At the harmonic transition-state theory on RPBE//rev-vdW-DF2 level, the reaction WI* → W* + I* on Si-terminated tetragonal WSi2(112) shows a log10 of the forward rate coefficient in s⁻¹ at 200 °C of -5.6, a log10 of the forward rate coefficient in s⁻¹ at 300 °C of -2.4, a log10 of the forward rate coefficient in s⁻¹ at 400 °C of -0.2 and a log₁₀(k_−1/s⁻¹), reverse step, per site with θ = 1 for each reacting adsorbate, T = 300 °C of 6.6.
At the harmonic transition-state theory on r2SCAN+rVV10//rev-vdW-DF2 level, decomposition of adsorbed SiF(CH₃)₃ to adsorbed SiF(CH₃)₂ and adsorbed CH₃ on the Mo(110) surface (remark: the same calculation in rev-vdW-DF2 missed its lab check on barriers; a lower path, on which other bonds change too, may exist) shows a log10 of the forward rate coefficient in s⁻¹ at 200 °C of -3.2, a log10 of the forward rate coefficient in s⁻¹ at 300 °C of -0.5, a log10 of the forward rate coefficient in s⁻¹ at 400 °C of 1.3, a log₁₀(k_−1/s⁻¹), reverse step, per site with θ = 1 for each reacting adsorbate, T = 300 °C of -9.6 and a log10 of the reactive sticking probability at 300 °C of -10.7.
According to harmonic transition-state theory on rev-vdW-DF2, the reaction Rh(cyclo[CH2CHCHCHCHCH])(MeCp)* → Rh(MeCp)* + cyclo[CH2CHCHCHCHCH]* on Rh(211) (remark: this method missed its lab check on barriers; a bond is so stretched that an adsorbate may be little more than its pieces) has a log10 of the forward rate coefficient in s⁻¹ at 200 °C of 9.0, a log10 of the forward rate coefficient in s⁻¹ at 300 °C of 9.8 and a log10 of the forward rate coefficient in s⁻¹ at 400 °C of 10.3.
According to harmonic transition-state theory on r2SCAN+rVV10//rev-vdW-DF2, H₂* → 2 H* on Ir(111) (remark: the same calculation in rev-vdW-DF2 missed its lab check on barriers; a stray imaginary mode, so a lower structure may lie near; the saddle is mainly another motion than the bond's breaking) has a log10 of the forward rate coefficient in s⁻¹ at 200 °C of 11.3, a log10 of the forward rate coefficient in s⁻¹ at 300 °C of 11.3, a log10 of the forward rate coefficient in s⁻¹ at 400 °C of 11.3, a log₁₀(k_−1/s⁻¹), reverse step, per site with θ = 1 for each reacting adsorbate, T = 300 °C of 4.4 and a log10 of the reactive sticking probability at 300 °C of -0.2.